Calculated properties

compound	space group	system	theory	energy relative to the unstrained cell [meV/atom]	mean in-plane stress, positive in tension [GPa]
SnPbSc<sub>2</sub>O<sub>6</sub>	R3	under biaxial strain of +1% in the (0001) plane	PBEsol	2.357	2.900
L12 Pt3Sn	Pm-3m	+2% biaxial strain in the (001) plane	PET-OMat-S (machine-learned potential)	7.106	3.259